Calculated properties

| Formula | Space group | System | Method | Theoretical band gap [eV] |
|---|---|---|---|---|
| La₃Bi₂Te (001) | Immm | slab thickness = 13.8 Å | DFT-LDA | 0.0 |